Calculated properties

## SiSn (space group P-3m1), +2% uniaxial strain along [11-20]
DFT-HSE06 results
volume per atom: 27.3 Å3/atom

## Cu₆Fe₂ZrS₈ (space group P4̄m2)
MACE-MPA-0 (machine-learned potential) results
remark: not the ground state
lowest optical phonon frequency at Γ (imaginary shown as negative): 51.58 cm⁻¹

## C₂HgN₂O₂ (space group Cmce), at 4.5 gigapascals
PET-OMat-S+D3(BJ) (machine-learned potential) results
volume per atom: 13.0 Å3/atom

## C₇H₃ClN₂O₂ (space group P1̄), at 3 gigapascals
DFT (LDA) results
calculated Eg: 2.39 eV

## Hf₂Co₂Pt (space group P4/mbm)
PET-OMat-S (machine-learned potential) results
remark: without LO-TO splitting
highest-frequency Γ mode without LO–TO splitting: 260 cm⁻¹

## PbZn₇O₈ (space group P3m1), +4.5% equibiaxial strain in (0001), other strain components zero
PET-OMAD-S (machine-learned potential) results
E_strain: 39.78 meV atom⁻¹
average in-plane normal stress (+ tensile, − compressive): 10.08 GPa

## C₆F₈O₄ (space group P1̄), under uniaxial strain of +1.5% in the [100] direction
rVV10 results
remark: doubtful
electron effective mass: 5.66 mₑ

## ordered CdS₀.₂₅Te₀.₇₅ (space group P4̄3m)
DFT-HSE06 results
electron effective mass: 0.11 mₑ

## Pd8Mn (space group I4/mmm), spins alternating (110) planes
DFT-HSE06 results
total magnetic moment per atom: 0.00 μB/atom

## S₂As₂O₉ (space group P2₁/c), at 0.5 gigapascals
optB88-vdW results
remark: doubtful: the result may have an error that comes from the set-up or the analysis
electron effective mass: 1.63 mₑ

## UAs (space group P6₃/mmc), starting model isostructural with NiAs
DFT-PBEsol results
average DOS within approximately ±0.2 eV of the Fermi level: 2.231 states/eV per atom
avg. Fermi velocity vF: 1.094 10⁵ m/s
spin polarization near the Fermi level: 73.15 %
Voigt–Reuss–Hill shear modulus: 39.04 GPa
aggregate Young's modulus Y (VRH): 101.8 GPa
maximum local spin moment: 2.074 μ_B
measured: UAs (phase not stated): ordered moment = 1.89 μB (for U, 78 K, neutron diffraction)

## Ru3CoCu6Al2 (space group Cm), +4.5% uniaxial strain along [010], other dimensions held
PET-OMat-S (machine-learned potential) results
E_strain: 18.84 meV atom⁻¹
σ_uniaxial (tensile > 0): 10.11 GPa

## Ti₃C₂As (space group P6₃/mmc), -3% biaxial strain parallel to (101̄0)
DFT-r2SCAN results
cell parameter along the c axis: 16.41 angstrom
density: 5.700 g cm⁻³
mean distance to the closest neighbouring atom: 2.178 angstrom
shortest Ti–neighbor distance in the first coordination shell: 2.082 angstrom
maximum first-shell Ti–neighbour separation r_max: 2.252 angstrom
ε⊥ (normal to the (101̄0) plane): 2.713 %

## Y₉In₃O₂ (space group P3̄m1)
MACE-MPA-0 (machine-learned potential) results
Voigt–Reuss–Hill shear modulus: 36.96 GPa
aggregate Young's modulus Y (VRH): 92.78 GPa
elastic stiffness coefficient c11: 115.2 GPa
elastic stiffness coefficient c12: 37.96 GPa
elastic stiffness coefficient c13: 34.66 GPa
elastic stiffness coefficient c33: 123.0 GPa

## Nb4Ru5Ag (space group C2/m)
DFT-r2SCAN results
volume per atom: 15.8 Å3/atom

## Mn₂Cu₉Sb (space group P4/mmm), same cell size and shape as Mn₂Ni₉Sb
PBEsol+DMFT results
calculated Eg: 0.00 eV

## Au₂ZnO₄ (space group I4₁/a)
DFT-r2SCAN results
remark: doubtful
E_f: -0.59 eV per atom

## Pb₃Mn₅S₈ (space group P3m1)
PET-OMat-S (machine-learned potential) results
remark: not the ground state
E_f: -0.46 eV per atom

## CrPd₂Rh (space group P4/mmm), same cell size and shape as CrNi₂Rh
DFT-PBEsol results
calculated Eg: 0.00 eV

## LaAuO2 (space group P2/c)
DFT-PBEsol results
volume per atom: 17.8 Å3/atom

## Sc₄BiTe₂Se (space group I4/mmm)
DFT-PBEsol results
E_f: -1.15 eV per atom

## C15 ScAl2 (space group Fd-3m), on the lattice of UAl2
MACE-MPA-0 (machine-learned potential) results
lowest optical phonon frequency at Γ (imaginary shown as negative): 149.1 cm⁻¹

## Ti₂VSSe₅ (space group P3m1), shear strain of +4.5% between the [112̄0] and [11̄00] directions
HSE06+D3(BJ) results
maximum local spin moment: 1.482 μ_B

## BaIrRh₂In₄ (space group R3̄m), +4.5% biaxial strain parallel to (112̄0)
DFT-HSE06 results
volume per atom: 24.0 Å3/atom